Simulation summary

With PBEsol+U, we obtain for HMnOI (Cmc21, no. 36) (remark: doubtful: differences from other cells or methods may come from unequal k-meshes, smearings or other settings) a maximum site-projected spin moment of 4.757 μ_B.